## bare Cu2O(111), etch step SOCl2(g) → Cl (on 1 Cu) + SOCl (on 3 Cu), with the surface's Cu-Cu and Cu-Cu formed, and Cu-Cu, Cu-Cu, Cu-Cu and Cu-Cu parted (SOCl2 breaking its S-Cl bond), 1.24 nm² cell
r2SCAN+rVV10 results
remark: the surface is metastable, as it has a lower form; charges from the smooth valence density
Bader charge summed over all atoms from the incoming gas in the adsorbed-product configuration: -0.89 e

## GaN(10-10), with one F on each top Ga and one H on each top N, etch step *NH + HI(g) → I (on 1 Ga) + *NH-H (HI splitting its H-I bond), 0.99 nm² cell
r2SCAN+rVV10 results
remark: charges from the smooth valence density
sum of the Bader charges of the atoms from the gas phase at the TS: -0.03 e
Bader charge summed over all atoms from the incoming gas in the adsorbed-product configuration: 0.09 e